First-principles data

H-H bond scission in adsorbed H2 to give 2 H* on Rh(111) precovered by 9.9 O nm⁻², in-plane cell area 1.01 nm²
functional: rev-vdW-DF2
remark: this method missed its lab check on clean surfaces' barriers; the layer rearranges into a higher form than its reference, and a lower one may exist; the search may have missed a lower arrangement of the layer; getting through the layer probably has a higher barrier
activation energy (E_a) relative to the adsorbed reactant state: 0.43 eV
transition-state energy relative to the separately adsorbed products: 0.46 eV
E_TS relative to the gas-phase reactant: 0.36 eV

O* + HI* → I* + OH* on Mo(111)
functional: harmonic transition-state theory on RPBE//rev-vdW-DF2
log10 k_fwd (s⁻¹ per site, unit coverages) at 200 °C: 12.5
log10 k_fwd (s⁻¹ per site, unit coverages) at 300 °C: 12.6
log10 k_fwd (s⁻¹ per site, unit coverages) at 400 °C: 12.6
log10 of the reverse rate coefficient in s⁻¹ per surface site at 300 °C, for unit coverages of the reacting species: -4.4